DFT results

Q: What does PBEsol give for LaOs4As12 (Im-3)?
A: The electronic density of states near the Fermi level (within about 0.4 eV) is 0.563 states/eV per atom.

Q: What does BEEF-vdW give for Mg substituting for In in Yb3InC (Pm-3m) (1 in 8) (remark: doubtful)?
A: The electronic density of states near the Fermi level (within about 0.4 eV) is 1.270 states/eV per atom.